{"formula": "tetragonal (P42/nmc) ZrO2 with Ge on 6.25% of the cation sites, with the dopants filling adjacent cation planes in turn, normal to the polar phase's c axis", "case": "stress-free, Zr30Ge2O64 cell", "xc": "r2SCAN+rVV10", "effective coordination number (ECN) of Ge": 4.0, "average bond length of Ge [angstrom]": 1.789, "effective coordination number (ECN) of Zr": 6.7, "average bond length of Zr [angstrom]": 2.151, "effective coordination number (ECN) of O": 3.1, "average bond length of O [angstrom]": 2.108}